Crystal & Symmetry & Method & Result \\
\hline
Hf3 Pt1 S7 Se1 & P3m1 & SCAN & average electron effective mass 0.60 mₑ \\
intermetallic Ca₃Ag₂Ga & P4/mmm & rev-vdW-DF2 & DOS within ~0.2 eV of EF 0.612 states/eV per atom \\